crystal & symmetry & system & functional & remark & result \\
\hline
an O vacancy holding one H in amorphous In-Ga-Zn oxide (In:Ga:Zn = 3:1:2) & - & mean over sites & DD-PBE0 & a learned potential made the glass; not checked against measurements & reaction energy per H of filling the vacancy from H2 gas (negative if favourable) (charge 0 when empty and +1 when filled, Fermi level at the conduction band minimum) -0.25 eV; reaction energy per H of filling the vacancy from H2 gas (negative if favourable) (charge +2 when empty and +1 when filled, Fermi level at the conduction band minimum) -0.51 eV \\
dissociative electron attachment to gas-phase CHI yielding H⁻ and CI & - & - & PBE0-D3(BJ)//ωB97X-D3(BJ) & not checked against measurements; a ground state's spin is unsure & thermochemical threshold energy at 0 K 2.76 eV \\
a-In–Ga–Zn–O with cation ratio In:Ga:Zn = 2:1:1 & - & O atom (bonded to 1 Ga and 2 Zn; 3.38 Å from the defect) at an O vacancy holding two H (charge 0; as two H on metals; the missing O was bonded to 2 Ga and 1 Zn; nearest metals Ga at 1.9 Å, Zn at 1.9 Å, Ga at 2.2 Å, Ga at 2.8 Å and In at 3.6 Å) & r²SCAN & not checked against measurements; a learned potential made the glass; includes a lasting rearrangement of the glass; with the core hole its sign may differ & initial-state O 1s binding-energy shift (relative to its element's mean in the defect-free film) -0.22 eV; initial-state O 1s binding-energy shift (relative to the same atom without the defect) 0.31 eV \\
amorphous Ga-Zn mixed oxide with a molar Ga-to-Zn ratio of 1:5 & - & Ga atom (neighbours O at 1.78, 1.89, 1.89 and 1.90 Å; nearest metal Zn at 2.79 Å; 4.5 Å from the defect) at an O vacancy holding one H (charge 0; as H on metal; the missing O was bonded to 5 Zn; nearest metals Zn at 2.0 Å, Zn at 2.2 Å, Zn at 2.2 Å, Zn at 2.4 Å and Zn at 2.4 Å) & HSE06 on r2SCAN geometries & not checked against measurements; a learned potential made the glass; it may ionize in a larger cell; this method's Ga and In couplings were 30 to 70% too small in two measured radicals; the isotropic part lacks core polarization; this form is never the stable one in HSE06 & isotropic ⁶⁹Ga hyperfine coupling 141 MHz; principal ⁶⁹Ga hyperfine value (smallest in size) 137 MHz; principal ⁶⁹Ga hyperfine value (middle in size) 137 MHz; principal ⁶⁹Ga hyperfine value (largest in size) 149 MHz \\
amorphous SiO2 with 4.1 OH groups per square nanometer & - & reaction O-H* + O-Si(OEt)3* → (O)2Si(OEt)2* + EtOH (later ligand exchange; following O-H* + Si(OEt)4 → O-Si(OEt)3* + EtOH; the grafted Si is bonded to one O of the surface), 1.45 nm² surface cell & HSE06-D3(BJ)//r2SCAN+rVV10 & not checked against measurements; one patch of a glass that a learned potential made & reaction energy (to the separated products) 1.06 eV; reaction energy (to the separated products, at the best site found) 0.79 eV; reaction energy (to the adsorbed products, before desorption) 0.65 eV; desorption energy of the gaseous product 0.41 eV \\
monoclinic Ga2O3 & - & gallium self-interstitial (Ga_i), charge state +3, at the Ga site coordinated by 6 O at 1.94–2.08 Å & r²SCAN & such values missed their lab check, which had only other elements & initial-state Ga 2p binding-energy shift from the perfect crystal (one atom 1.4 Å from the defect's centre) 2.13 eV; initial-state Ga 2p binding-energy shift from the perfect crystal (one atom 1.5 Å from the defect's centre) 1.76 eV; initial-state Ga 2p binding-energy shift from the perfect crystal (mean over 2 atoms 3.4 Å from the defect's centre) 1.00 eV; initial-state Ga 2p binding-energy shift from the perfect crystal (one atom 3.6 Å from the defect's centre) 0.91 eV; initial-state Ga 2p binding-energy shift from the perfect crystal (one atom 3.7 Å from the defect's centre) 1.50 eV; initial-state Ga 2p binding-energy shift from the perfect crystal (mean over 2 atoms 3.8 Å from the defect's centre) 1.33 eV \\
clean Si(100)-p(2×2) buckled-dimer surface after addition of 3.4 HCl per nm² & - & recoil ejection of SiCl from the surface, recoil: 10.13 eV to whole SiCl, direction: outward normal, Si-Si bonds to surface: 3, depth of group's Si below highest atom: 1.95 Å, cell: 1.18 nm², temperature: 0 K, one trajectory & r2SCAN molecular dynamics & - & greatest force pulling the SiCl back 4.95 eV/Å; rise of the SiCl at the greatest force 1.18 Å; angle of its flight from the normal (as the SiCl comes clear) 24 degrees; kinetic energy of its lateral motion (as the SiCl comes clear) 0.14 eV; kinetic energy of its rotation and vibration (as the SiCl comes clear) 0.34 eV; kinetic energy of the slab (as the SiCl comes clear) 1.16 eV \\
OH-terminated m-HfO2(-111) (terminal OH: 2.3 nm⁻², bridging OH: 2.3 nm⁻²) & - & C atom (bonded to 3 H and Al, and to Hf of the surface) of intact adsorbed AlMe2(OiPr), surface coverage 0.76 nm⁻² & r2SCAN ΔSCF on r2SCAN+rVV10 geometries & not checked against measurements & core-level C 1s binding-energy shift (relative to C bonded to 3 H and Al in gaseous AlMe2(OiPr)) -1.50 eV; initial-state part of the C 1s shift (relative to C bonded to 3 H and Al in gaseous AlMe2(OiPr)) -0.01 eV; final-state (screening) part of the C 1s shift (relative to C bonded to 3 H and Al in gaseous AlMe2(OiPr)) -1.49 eV \\
amorphous In-Ga-Zn oxide (In:Ga:Zn = 3:1:1) & - & Zn atom (bonded to 4 O at 1.94 to 2.11 Å), defect-free, quenched sample 4 & r²SCAN & such values missed their lab check; a learned potential made the glass & quadrupole coupling C_Q of ⁶⁷Zn 21.0 MHz; field-gradient asymmetry η 0.56 \\
gaseous GeBr2 & - & name: dibromogermylene & PBE0-D3(BJ)//ωB97X-D3(BJ) & - & vertical ionization energy 9.77 eV \\
InGaZnO4 (amorphous, low density, 5.53 g/cm³) & - & O atom (bonded to 1 In and 2 Ga; 3.15 Å from the defect) at an O vacancy (charge +2; the missing O was bonded to 2 In and 1 Ga; nearest metals In at 2.5 Å, Ga at 3.0 Å, In at 3.0 Å, Zn at 3.1 Å and In at 3.3 Å) & HSE06 on r2SCAN geometries & such values missed their lab check; a learned potential made the glass; the sign means little, as η is near 1 & quadrupole coupling C_Q of ¹⁷O 4.49 MHz \\
fluorosilicate glass (SiOF) with 7% F (modelled as Si36F8O68) & - & reaction Si-F + HCl → Si-Cl + HF of one molecule with one Si-F bond, at one 1.58 Å bond picked for a low transition state, with the attacked Si bonded to F at 1.58, O at 1.60, O at 1.61 and O at 1.61 Å, and the leaving F to 1 Si, in the product & r2SCAN+rVV10 & the glass is a bond-switching model & distance from the attacked Si to the molecule's Cl 2.02 Å \\
Zn and Si co-doped wurtzite GaN (16.7% and 16.7% of cation sites, respectively) & - & (0001) film, in-plane biaxial strain 0%, a single quasi-random Ga32Zn8Si8N48 configuration & LDA & not checked against measurements & static permittivity perpendicular to c (at fixed strain) 10.15; static permittivity along c (at fixed strain) 11.10 \\
Sc-substituted wurtzite AlN (25% of all cation sites) with substitution limited to every second c-plane cation layer & - & Al36Sc12N48 periodic cell, no epitaxial constraint, relaxed lattice & GGA-PBEsol & - & static permittivity perpendicular to c (at fixed strain) 9.72; static permittivity along c (at fixed strain) 11.81 \\
IrSi & No. 62 & freestanding 0.58-nm-diameter nanowire oriented along the [010] direction, 6 atoms/cell, cell formula Ir3Si3 & PBEsol on rescaled r2SCAN geometries & its moments gain little, and may vanish with more k-points & largest atomic magnetic moment 0.07 μB; lowest atomic magnetic moment (negative if opposed to the largest) 0.00 μB; net sum of the atomic magnetic moments (per 6-atom cell) 0.17 μB \\
a-In–Ga–Zn–O with cation ratio In:Ga:Zn = 2:1:3 & - & O atom (bonded to 2 In and 2 Zn; 2.80 Å from the defect) at interstitial H (charge -1; as H on metal; nearest metals Zn at 1.7 Å, In at 2.0 Å, Zn at 3.0 Å, In at 3.0 Å and Zn at 3.5 Å) & LAK on r2SCAN geometries & such values missed their lab check; a learned potential made the glass; usually not the lowest form at this charge & quadrupole coupling C_Q of ¹⁷O 2.96 MHz \\